When Cr6SnP (Pm-3) is calculated with GGA-PBEsol (remark: without LO-TO splitting), the highest zone-center phonon frequency is 334 cm-1. When UMn2 (Cmcm) is calculated with GGA-PBEsol (remark: without LO-TO splitting), the highest zone-center phonon frequency is 381 cm-1. When Hf<sub>2</sub>MgPt<sub>4</sub>Zn (R-3m) is calculated with MACE-MPA-0 (machine-learned potential), the formation energy is -0.95 eV/atom. When LaAlWO6 (P312) is calculated with HSE, the volume is 12.8 Å³/atom. When Zr2NbVO8F2 (Cm) is calculated with r²SCAN (remark: doubtful), the hole mass (harmonic mean over directions) is 6.021 m_e. When O<sub>4</sub>Pb<sub>2</sub>Ti (I4/mmm) (at 6 GPa) is calculated with GGA-PBEsol, the volume is 13.3 Å³/atom. When Mg2PbCl6 (P-31m) (+1.5% biaxial strain in the (0001) plane) is calculated with GGA-PBEsol (remark: doubtful), the mean electron effective mass is 0.83 m_e. We ran GGA-PBEsol on Laves phase Bi<sub>2</sub>Rb and found that its volume is 35.6 Å³/atom. We ran r²SCAN on Ba<sub>3</sub>CrN<sub>3</sub> (Cmcm) and found that its volume is 21.0 Å³/atom. When LiCu3 (Pm-3m) (on the lattice of AuCu3) is calculated with GGA-PBEsol, the bulk modulus is 59 GPa. When β-SrSi2 (I41/amd) is calculated with HSE, the density of states within about 0.2 eV of the Fermi level is 0.259 states/eV per atom. When VIr4Ge3 (I4/mmm) is calculated with PET-OMat-S (machine-learned potential), the shear modulus (Hill average) is 32.42 GPa, the Young's modulus (Hill average) is 91.96 GPa, the elastic constant C11 is 214.2 GPa, the elastic constant C12 is 198.3 GPa, the elastic constant C13 is 136.4 GPa and the elastic constant C33 is 318.8 GPa.